Computed values

crystal, functional, remark, "bond strength (BDE, 0 K) [eV]"
loss of one Sb atom from Sb(SiH3) to give SiH3 in the gas phase, r2SCAN-D4//ωB97X-D3(BJ), not checked against measurements, 2.16